Al substituting for B in LaBS3 in C2/m (1 in 8) was studied in r²SCAN+D4+SOC, where its ΔE_sub equals -1.42 eV.
Zr substituting for In (site 2 of 2) in Gd3InO6 in R-3 (1 in 4) was studied in PBEsol, where its ΔE_sub equals -3.91 eV.
Within PET-OMat-S (machine-learned potential), an Al-on-B substitution in cubic iron rhodium boride Fe2Rh6B in Fm-3m, no. 225 (1/4 substitution) is found to have a ΔE_sub of 3.38 eV.
Within BEEF-vdW, W substituting for V in AlB2-type VB2 in P6/mmm (1 in 8) is found to have a ΔE_sub of 1.78 eV.